First-principles data

Task: estimate the PET-MAD-S 1.6 (machine-learned potential) result for Pb2CdSnS4 (Cmmm) (remark: without LO-TO splitting).
Answer: top optical phonon 260 cm-1

Q: What does TPSS give for SnNi2AuIn2 (Cmmm) (remark: doubtful: it includes the strain energy of another functional's geometry)?
A: The energy of formation is -0.15 eV/atom.

Task: estimate the DFT (PBEsol) result for Mg3In2Ge3 (Immm, orthorhombic) (on the lattice of Mg3In2Sn3).
Answer: density of states within about 0.2 eV of the Fermi level 0.454 states/eV per atom

Task: estimate the AK13 result for Ca2Sr2SiGe (P-4m2, tetragonal).
Answer: calculated band gap 1.34 eV

In the lab, GeO2 (quartz, P3121) shows a refractive index of 1.735.
Q: What does G0W0+BSE give for cristobalite-type germanium dioxide (P41212, tetragonal)?
A: The binding energy of the lowest direct exciton is 1.109 eV and the refractive index at 589 nm with excitons is 1.605.

Q: What does r2SCAN meta-GGA give for Au2CoSn (F-43m)?
A: The net moment is 0.49 μB/atom.

Task: estimate the r2SCAN-L result for MgLaAgSn2 (I-4m2, tetragonal).
Answer: energy of formation -0.46 eV/atom

Task: estimate the SevenNet-l3i5 (machine-learned potential) result for Ba2PbGeO6 (P4/mmm, tetragonal).
Answer: elastic constant C44 70.73 GPa, Poisson's ratio (Hill average) 0.225, longitudinal speed of sound in a polycrystal 5.303 km/s, transverse speed of sound in a polycrystal 3.158 km/s and elastic Debye temperature 425.2 K

Task: estimate the HSE06 hybrid DFT result for V3MoC4 (P4/mmm, tetragonal).
Answer: energy of formation -0.37 eV/atom

Q: What does DFT (PBEsol) give for Mg2Sc6O (Fm-3m, cubic) (at 1.5 GPa)?
A: The volume is 19.9 Å³/atom.

Q: What does SG4 give for Tl2ZnF4 (I4/mmm)?
A: The hole mass (harmonic mean over directions) is 1.623 m_e.

Task: estimate the r2SCAN+D3(BJ) result for In2Ga4Te5Se (Cm, monoclinic) (+3% biaxial strain in the (010) plane).
Answer: energy relative to the unstrained cell 7.360 meV/atom and mean in-plane stress, positive in tension 1.258 GPa

Task: estimate the DFT (PBEsol) result for Al3B4N6As (R3m, rhombohedral) (+0.8% biaxial strain in the (0001) plane).
Answer: volume 9.1 Å³/atom

Task: estimate the r2SCAN meta-GGA result for Mg3HgZn3S7 (R3m).
Answer: hole mass (harmonic mean over directions) 0.585 m_e

Task: estimate the DFT (PBEsol) result for Zr2BiSb3 (Fmm2, orthorhombic).
Answer: volume 24.1 Å³/atom

Task: estimate the PBEsol+DMFT result for L10 NiPt (P4/mmm) (+2.4% biaxial strain in the (100) plane).
Answer: largest lasting moment of a d shell in the paramagnet 0.351 μB, largest instantaneous moment of a d shell 1.068 μB and mass enhancement of the quasiparticles 1.681